Computed values

At the RPBE level, P at the Σ11 STGB (boundary plane (113), tilt axis [1-10]) in fcc Rh (1.19 solute atoms per nm²) (remark: the same calculation in r2SCAN missed its lab check) shows a segregation energy from its most stable site in bulk Rh (negative if bound) (most stable site) of -0.85 eV.